DFT results

With r²SCAN+rVV10, we obtain for AlNaP₂S₆ [P3̄1c] a highest Γ-point phonon frequency without LO–TO splitting of 572 cm-1, a position of the strongest Raman peak between 120 and 400 cm⁻¹ of 380 cm-1, a Raman scattering efficiency of the strongest peak in the 120–400 cm⁻¹ range of 1602.3 10⁻⁹ per cm and steradian, a Raman efficiency summed over all non-longitudinal modes between 120 and 400 cm⁻¹ of 3276.9 10⁻⁹ per cm and steradian and an integrated intensity of the strongest Raman peak between 120 and 400 cm⁻¹ relative to the whole spectrum of 45 %.
With r²SCAN+rVV10, we obtain for LiAc2O2(PO4) [P2/c] a highest Γ-point phonon frequency without LO–TO splitting of 1118 cm-1, a position of the strongest Raman peak between 120 and 400 cm⁻¹ of 310 cm-1, a Raman scattering efficiency of the strongest peak in the 120–400 cm⁻¹ range of 41.4 10⁻⁹ per cm and steradian, a Raman efficiency summed over all non-longitudinal modes between 120 and 400 cm⁻¹ of 61.4 10⁻⁹ per cm and steradian and an integrated intensity of the strongest Raman peak between 120 and 400 cm⁻¹ relative to the whole spectrum of 18 %.
Calculations on CrB-type scandium monosilicide with r²SCAN yield a highest Γ-point phonon frequency without LO–TO splitting of 394 cm-1, a min. optical phonon freq. of 195 cm-1 and an RMS phonon frequency of 264 cm-1.
With r²SCAN, we obtain for rubidium niobate [R3m] a highest Γ-point phonon frequency without LO–TO splitting of 609 cm-1, a position of the strongest Raman peak between 120 and 400 cm⁻¹ of 294 cm-1, a Raman scattering efficiency of the strongest peak in the 120–400 cm⁻¹ range of 1771.4 10⁻⁹ per cm and steradian, a Raman efficiency summed over all non-longitudinal modes between 120 and 400 cm⁻¹ of 3899.7 10⁻⁹ per cm and steradian and an integrated intensity of the strongest Raman peak between 120 and 400 cm⁻¹ relative to the whole spectrum of 29 %.